First-principles data

DFT (r2SCAN) gives an O atom (bonded to 2 In and 2 Ga; 3.37 Å from the defect) at an O vacancy (charge +2; the missing O was bonded to 2 In and 1 Ga; nearest metals In at 2.4 Å, In at 2.5 Å, Ga at 2.9 Å, Ga at 3.0 Å and Zn at 3.1 Å) in low-density a-InGaZnO$_4$ (ρ = 5.53 g/cm³) (remark: not checked against measurements; a learned potential made the glass; without the cell's charged background, about 0.2 eV higher per unit of positive charge; with the core hole its sign may differ) an O 1s XPS binding energy shift (initial-state approximation) referenced to the mean of all O sites in the defect-free film of 0.11 eV and an initial-state chemical shift of the O 1s XPS binding energy from the same atom's defect-free value of -0.02 eV.